LiCa2C3H (P4/mbm, no. 127) | r²SCAN | net magnetization 0.0 μ_B/atom
FSbSe2Sr (P2_1/c, no. 14) | HSE | calculated direct gap Eg^dir 1.27 eV
Ba3GeTe (Pnma, no. 62) | r²SCAN | ρ_calc 4.78 g/cm^3 | atomization energy per atom 3.60 eV/atom
Hf2PbRaS6 (R3, no. 146) | r2SCAN+rVV10 | mean atomic volume 24 Å³/atom
NdY2O3Br3 (P4/nmm) | r²SCAN (remark: 4f moments left out) | net magnetization 0.0 μ_B/atom
IrLi2Na (Fm-3m, no. 225) | LDA | mean atomic volume 14 Å³/atom
La2O7Ti2 (Cmc2_1, no. 36) | r²SCAN | ρ_calc 5.78 g/cm^3 | energy above the convex hull of competing phases 6 meV per atom | atomization energy per atom 7.01 eV/atom; vs experiment: La2O7Ti2 (P21): density = 5.6 g/cm³
Ge2Ho2Mg (P4/mbm, no. 127) | r²SCAN | mean atomic volume 22 Å³/atom
B24Ba3Th (Im-3m, no. 229) | r²SCAN | ρ_calc 5.01 g/cm^3 | energy above the convex hull of competing phases 2 meV per atom | atomization energy per atom 6.25 eV/atom | total DOS at the Fermi energy 0.08 per eV per atom
CrS (Fm-3m, no. 225) | r²SCAN | net magnetization 0.0 μ_B/atom
AsBr6Sb (R3, no. 146) | r2SCAN+D3 | formation energy from the elements -0.6 eV/atom
D024 Pt3Ti, wavelength: 633, thickness: 10 | r²SCAN | lowest of the three principal plasma energies 1.52 eV | plasma frequency anisotropy ωp,mid/ωp,max along the principal axes 0.79 | optical reflectance for 633 nm light 60 % | localised surface plasmon Q factor (−ε1/ε2) for 633 nm light 0.00 | L* 82 | color coordinate a* 1
ZnTa2O6 (P42/mnm) | r²SCAN | formation energy from the elements -2.8 eV/atom
Al3GeMg (P4/nmm, no. 129) | r²SCAN | ρ_calc 3.38 g/cm^3 | energy above the convex hull of competing phases 63 meV per atom | atomization energy per atom 3.32 eV/atom | total DOS at the Fermi energy 0.28 per eV per atom
SrMgSnS4 (I-4) | r²SCAN | DOS effective mass of electrons mde 0.56 m_e | electron effective mass in the lightest direction 0.59 m_e | maximum directional electron effective mass 0.59 m_e | vertical energy gap from the conduction band edge to the next band up 1.35 eV | DOS effective mass md* for holes 1.25 m_e | mh* along the lightest direction 1.02 m_e
O5V2 (Imm2, no. 44) | r²SCAN | net magnetization 0.0 μ_B/atom
monoclinic AsGe | optB86b-vdW | mean atomic volume 23 Å³/atom
BBe2SiZr2 (Pmmn, no. 59) | a learned potential, on a structure that the potential relaxed and DFT didn't | MLIP-relaxed volume (no DFT relaxation) 12.93 Å³/atom | formation energy from a machine-learning potential on its own relaxed structure without DFT relaxation -0.698 eV/atom | MLP-predicted formation energy with respect to competing phases for a structure relaxed by the MLP only, without DFT 28 meV per atom
N3ThV (Pmc2_1, no. 26) | r²SCAN | mean atomic volume 12 Å³/atom
CoTe2 (P-3m1) | anisotropic Eliashberg theory in PBEsol | superconducting transition temperature from anisotropic Eliashberg theory 0.8 K
CrRbS4Sn (Pm, no. 6) | HSE | calculated energy gap 2.0 eV
CdZr (P4/mmm, no. 123) | r²SCAN | net magnetization 0.0 μ_B/atom
PbZrO3 (R3c) | HSE | calculated energy gap 4.1 eV
K2Mg3P4Si (C222, no. 21) | r²SCAN | electron band mass 0.56 m_e